{"compound": "Mn4MoTi", "space_group": "#216", "method": "optB86b-vdW", "density of states within about 0.4 eV of the Fermi energy [states/eV per atom]": 1.466}
{"compound": "Ti5MoC4Si2", "space_group": "P3m1", "method": "HSE03", "density of states within about 0.4 eV of the Fermi energy [states/eV per atom]": 0.258}
{"compound": "VNb3TaN5", "space_group": "#156", "system": "neutral Va_Nb defect (site 1 of 3), periodic cell with 40 atoms", "method": "r²SCAN", "density of states within about 0.4 eV of the Fermi energy [states/eV per atom]": 0.217}
{"compound": "Bi2SnCd", "space_group": "#122", "method": "r²SCAN", "density of states within about 0.4 eV of the Fermi energy [states/eV per atom]": 0.135}
{"compound": "NbW3S6Se2", "space_group": "P3m1", "system": "P substituting for Se (site 2 of 2), 1 in 8", "method": "optB88-vdW", "density of states within about 0.4 eV of the Fermi energy [states/eV per atom]": 0.296}
{"compound": "enargite Cu3AsS4", "system": "Fe_As defect, sublattice concentration 1/4", "method": "r²SCAN", "density of states within about 0.4 eV of the Fermi energy [states/eV per atom]": 0.346, "degree of spin polarisation around EF [%]": 26.54, "net spin magnetization integrated over the cell [μ_B]": 3.125, "maximum local spin moment [μ_B]": 3.352}
{"compound": "Ga5InN5As", "space_group": "#8", "system": "neutral V_N defect (site 1 of 5), periodic cell with 36 atoms", "method": "LDA", "density of states within about 0.4 eV of the Fermi energy [states/eV per atom]": 0.112}
{"compound": "Pd7Ca", "space_group": "#225", "method": "GGA-PBEsol", "density of states within about 0.4 eV of the Fermi energy [states/eV per atom]": 1.158}
{"compound": "MnCoO4", "space_group": "C2/m", "method": "rVV10", "remark": "doubtful", "density of states within about 0.4 eV of the Fermi energy [states/eV per atom]": 0.496, "degree of spin polarisation around EF [%]": 72.56, "maximum local spin moment [μ_B]": 2.490}
{"compound": "Al2Cu2PdIrTi2", "space_group": "#115", "system": "Au_Pd defect, sublattice concentration 1/4", "method": "vdW-DF2", "density of states within about 0.4 eV of the Fermi energy [states/eV per atom]": 0.535}
{"compound": "BiSnAg", "space_group": "#166", "system": "neutral V_Sn defect, periodic cell with 24 atoms", "method": "r²SCAN", "density of states within about 0.4 eV of the Fermi energy [states/eV per atom]": 0.273}
{"compound": "Hf2Ge", "space_group": "#140", "system": "Ir_Hf defect, sublattice concentration 1/16", "method": "TM", "density of states within about 0.4 eV of the Fermi energy [states/eV per atom]": 0.510}